- Al3N6Sc2Y [P2/m]: DFT-PBE (remark: doubtful: the cell and its end members may not have kept one structure) ΔH_mix relative to YSc5N6 (P2/m) and YAl5N6 (P2/m) 146.1 meV per atom
- α-AlH3 (11-20), 11.2 Å film: revPBE+D3(BJ) IP 6.68 eV
- GeO4Ti (010) [Cmmm], 9.6 Å film: DFT-PBEsol IP 7.47 eV
- Ba3TaTi2O9 [P2/m], Bi substituting for Ti, 1 in 4: DFT-PBEsol (remark: doubtful) density of states within about 0.4 eV of the Fermi energy 0.152 states/eV per atom
- ordered MnSi0.5Ge0.5 [P21]: DFT-PBEsol minimum atomic pair distance r_min 2.286 Å
- Al8BC5 [R-3m], neutral C vacancy (VC) (site 3 of 3), 42-atom cell: DFT-PBEsol (remark: doubtful) density of states within about 0.4 eV of the Fermi energy 0.125 states/eV per atom
- CoGePd (100) [P4/nmm], 3.6 Å film: optB88-vdW WF 4.70 eV
- La2FeO2S2 [C2/m]: DFT-PBEsol highest spin magnetic moment among all atomic sites 3.348 μB
- BC2P (110) [P2221], 14.3 Å film: HSE06@PBE computed energy gap 0.91 eV
- BaBe3O4 [P-62c], neutral Be vacancy (VBe) (3-fold site), 64-atom cell: DFT-PBE computed largest energy gap near the Fermi level 3.998 eV, computed energy separation between the highest filled and lowest empty states 0.335 eV
- Hg4Te3Se [P-43m], S substituting for Se, 1 in 4: DFT (r2SCAN) substitutional energy 0.20 eV
- GeSiW [C2/m]: PET-OMAD-S (machine-learned potential) minimum optical phonon frequency ω_min at the Γ point (imaginary modes negative) 95.14 1/cm
- Ag4S4Ti [I-42m]: PET-MAD-S 1.6 (machine-learned potential) cell volume per atom 22.1 Å3/atom
- orthorhombic N2SiZn [Pna21]: AM05 (remark: doubtful: it includes the strain energy of another functional's geometry) formation energy -0.95 eV per atom
- W3MoO12 [P4], neutral O vacancy (site 4 of 6), 32-atom cell: DFT-PBEsol (remark: doubtful) total spin moment ms of the cell 0.223 μB, highest spin magnetic moment among all atomic sites 0.059 μB
- C2Hf2N3Zr3 (010) [Immm], 4.6 Å film: DFT-PBE WF 2.10 eV